Computed values

CuO6Sc3 in P-1 was studied in LDA+U, where its volume equals 10 Å³/atom.